At the r²SCAN level, Sr2Pt3AgSb4 in C222 shows a lattice constant a of 6.619 Å, a lattice constant b of 6.625 Å and a lattice constant c of 10.89 Å.
According to LAK, Bi substituting for Sn in MgSnPAs in I212121 (1 in 8) (remark: doubtful: it includes the strain energy of another functional's geometry) has a substitution energy of 1.42 eV.
At the PBEsol level, orthorhombic TiWMoAl9 in Fmm2 shows a density of states within about 0.4 eV of the Fermi level of 0.378 states/eV per atom.
At the HSE06 level, Ga on the Fe site in L12 Fe3Pt (1 of 24 replaced) (remark: doubtful: the cells may differ in a second way, such as a distortion that only some of them made, so their differences needn't come from the stated change) shows a density of states within about 0.4 eV of the Fermi level of 0.357 states/eV per atom, a spin polarisation near the Fermi level of -40.81 %, a net spin moment of the cell of 75.23 μB and a largest spin moment on one atom of 3.466 μB.
Measurements on undoped SiO2 (phase not stated) find a band gap of 9.0 eV (300 K). According to PBEsol, Mg on the Si site (site 1 of 2) in monoclinic silicon(IV) oxide (SiO2) in C2/m (1 of 12 replaced) (remark: doubtful: it relaxed to a cell whose proportions differ from the given one's by over 8%) has a theoretical widest gap near the Fermi level of 4.996 eV and a theoretical gap between filled and empty levels of 0.000 eV.
According to HSE06, a neutral K self-interstitial in rhombohedral K4CdBr6 in R-3c (44-atom host supercell, chemical potentials taken from the elemental phases) (remark: doubtful: it includes the strain energy of another functional's geometry) has a formation energy of 0.35 eV.
At the r²SCAN level, a (010)-oriented surface of monoclinic Pb6S5Te in C2/m (slab thickness = 12.8 Å) shows an ionization energy of 4.64 eV.
At the r2SCAN+rVV10 level, a 2D form of monoclinic Tl5InS4 in C2/m (2-layer) shows a mean distance to the nearest neighbour of 2.774 Å, a height between the outermost atoms of 15.07 Å and a mean spacing of the layers of 8.562 Å.